First-principles data

ordered Hf3Sn1.5Si0.5O10 [P2/c] / DFT-HSE06 / calculated min. direct gap 5.64 eV / volumetric mass density 8.49 g/cc / energy relative to the most stable decomposition products 78 meV per atom
V3Sr2Ba2TlO12 [I4_1/acd], temperature: 300 / DFT-r2SCAN / lattice contribution to the c-axis thermal conductivity at room temperature from Boltzmann transport theory at the r2SCAN level 0.94 W/m-K
HfCuTlS3 [Cmcm], temperature: 300 / Boltzmann equation in r2SCAN / κ_l,avg (300 K, phonon BTE, r2SCAN) 1.49 W/m-K / minimum principal component of κ_ph(300 K) from the BTE at the r²SCAN level 0.37 W/m-K / max/min LTC anisotropy at room temperature (DFT-r2SCAN + BTE) 5.93 / mean ratio of phonon line width to phonon frequency at room temperature (DFT-BTE, r2SCAN) 5.20 % / fractional contribution of intermode tunnelling to κ_ph at room temperature from the phonon Boltzmann equation in r2SCAN 12.00 %
GaZnON [P3m1] / DFT-r2SCAN / magnetic moment 0.00 Bohr magnetons per atom